Calculated properties

According to HSE06 (partly with r2SCAN force constants) + T-matrix and Boltzmann transport, F on C's site in 4H-SiC (space group P63mc) (4H polytype, hexagonal (h) C site, charge +3, no free-carrier scattering, 1e20 defects/cm³) (remark: the same calculation in r2SCAN missed its lab check on dopants that give free carriers; the defect's scattering is probably a little low; rough, as a distortion around the defect is nearly unstable) has a lattice thermal conductivity at 300 K (perpendicular to c) of 202 W/(m K) and a lattice thermal conductivity at 300 K (along c) of 172 W/(m K).